Calculated properties

r²SCAN predicts that Sb_Bi in hexagonal Bi-Pd compound BiPd [P6_3/mmc] (25% Sb substitution) has a density of states within about 0.4 eV of the Fermi level of 0.454 states/eV per atom.